r2SCAN with spin–orbit coupling run on lanthanum hafnium antimonide (La₃HfSb₅) [P6₃/mcm, no. 193], crystal structure from r2SCAN (remark: without dispersion, so weakly bound layers or chains may lie too far apart) finished: specific Sharvin conductance, (0001) plane = 0.259 ×10¹⁵ S/m², specific Sharvin conductance, (101̄0) plane = 0.0907 ×10¹⁵ S/m², specific Sharvin conductance, (112̄0) plane = 0.0941 ×10¹⁵ S/m², specific Sharvin conductance, (101̄1) plane = 0.227 ×10¹⁵ S/m²
TASK run on ZrSi2 [Cmcm] (remark: not checked against measurements) finished: specific Sharvin conductance, (111) plane = 0.331 ×10¹⁵ S/m², direction-averaged specific Sharvin conductance = 0.301 ×10¹⁵ S/m²
HSE06 run on Zr₃Rh₅ intermetallic [Cmcm, no. 63], r2SCAN-relaxed structure, b < c < a finished: specific Sharvin conductance, (111) plane = 0.286 ×10¹⁵ S/m²
PBEsol run on LuPt2B [P6222], r2SCAN structure finished: specific Sharvin conductance, (0001) plane = 0.133 ×10¹⁵ S/m², specific Sharvin conductance, (101̄0) plane = 0.121 ×10¹⁵ S/m², specific Sharvin conductance, (112̄0) plane = 0.119 ×10¹⁵ S/m², specific Sharvin conductance, (101̄1) plane = 0.131 ×10¹⁵ S/m²
r2SCAN run on LaNiZn [P-62m], r2SCAN structure finished: specific Sharvin conductance, (0001) plane = 0.609 ×10¹⁵ S/m², specific Sharvin conductance, (101̄0) plane = 0.407 ×10¹⁵ S/m², specific Sharvin conductance, (112̄0) plane = 0.408 ×10¹⁵ S/m², specific Sharvin conductance, (101̄1) plane = 0.587 ×10¹⁵ S/m²
LAK run on Rh₄Pb₅ intermetallic [Fmmm, no. 69], r2SCAN-optimized geometry with lattice parameters a < b < c finished: specific Sharvin conductance, (001) plane = 0.347 ×10¹⁵ S/m², specific Sharvin conductance, (100) plane = 0.237 ×10¹⁵ S/m², specific Sharvin conductance, (010) plane = 0.220 ×10¹⁵ S/m², specific Sharvin conductance, (110) plane = 0.241 ×10¹⁵ S/m², specific Sharvin conductance, (101) plane = 0.244 ×10¹⁵ S/m², specific Sharvin conductance, (011) plane = 0.251 ×10¹⁵ S/m²
r2SCAN run on YPdAl [Pnma], r2SCAN structure, axes b < a < c finished: specific Sharvin conductance, (111) plane = 0.411 ×10¹⁵ S/m²
PBEsol run on SrPt₃Al₂ intermetallic [P6/mmm, no. 191] (remark: not checked against measurements; the lattice has imaginary phonons at 295 K in one or more functionals) finished: specific Sharvin conductance, (0001) plane = 0.751 ×10¹⁵ S/m², specific Sharvin conductance, (101̄0) plane = 0.268 ×10¹⁵ S/m², specific Sharvin conductance, (112̄0) plane = 0.282 ×10¹⁵ S/m², specific Sharvin conductance, (101̄1) plane = 0.635 ×10¹⁵ S/m², direction-averaged specific Sharvin conductance = 0.482 ×10¹⁵ S/m²
LAK run on β-YAl3 [R-3m], r2SCAN structure finished: specific Sharvin conductance, (0001) plane = 0.402 ×10¹⁵ S/m², specific Sharvin conductance, (101̄0) plane = 0.372 ×10¹⁵ S/m², specific Sharvin conductance, (112̄0) plane = 0.378 ×10¹⁵ S/m², specific Sharvin conductance, (101̄1) plane = 0.380 ×10¹⁵ S/m²
r2SCAN with spin–orbit coupling run on LaOs4B4 [P42/n], r2SCAN structure finished: specific Sharvin conductance, (001) plane = 0.383 ×10¹⁵ S/m², specific Sharvin conductance, (100) plane = 0.275 ×10¹⁵ S/m², specific Sharvin conductance, (110) plane = 0.271 ×10¹⁵ S/m², specific Sharvin conductance, (101) plane = 0.358 ×10¹⁵ S/m², specific Sharvin conductance, (111) plane = 0.342 ×10¹⁵ S/m²
r2SCAN with spin–orbit coupling run on calcium iridium germanide (Ca₃Ir₄Ge₄) [I4̄3m, no. 217], crystal structure from r2SCAN finished: specific Sharvin conductance, (001) plane = 0.225 ×10¹⁵ S/m², specific Sharvin conductance, (110) plane = 0.227 ×10¹⁵ S/m², specific Sharvin conductance, (111) plane = 0.226 ×10¹⁵ S/m²
HSE06 run on scandium osmium boride (ScOs₃B₄) [Cmcm, no. 63], r²SCAN meta-GGA geometry, axes labelled b, c, a from longest to shortest finished: specific Sharvin conductance, (001) plane = 0.292 ×10¹⁵ S/m², specific Sharvin conductance, (100) plane = 0.270 ×10¹⁵ S/m², specific Sharvin conductance, (010) plane = 0.0490 ×10¹⁵ S/m², specific Sharvin conductance, (110) plane = 0.262 ×10¹⁵ S/m², specific Sharvin conductance, (101) plane = 0.279 ×10¹⁵ S/m², specific Sharvin conductance, (011) plane = 0.230 ×10¹⁵ S/m²